ωB97X-D3(BJ) run on the gas-phase oxidative addition Ir(hfac)(CO) + CH3OH → IrH(CH3O)(hfac)(CO), hfac: hexafluoroacetylacetonate finished: atomic charge of Ir in the first reactant from Hirshfeld population analysis = 0.16 e, separation between the O and H atoms of the second reactant's reacting bond = 0.96 Å, second-reactant Mayer bond order for the O–H bond that undergoes reaction = 0.98, Hirshfeld charge on O in the second reactant = -0.26 e
ωB97X-D3(BJ) run on HI oxidative addition at Ir(Me-amd)(CO)₂ forming IrH(Me-amd)I(CO)₂ in the gas phase, Me-amd: N,N'-dimethylacetamidinate finished: atomic charge of Ir in the first reactant from Hirshfeld population analysis = 0.06 e, separation between the I and H atoms of the second reactant's reacting bond = 1.61 Å, second-reactant Mayer bond order for the I–H bond that undergoes reaction = 0.99, Hirshfeld charge on I in the second reactant = -0.06 e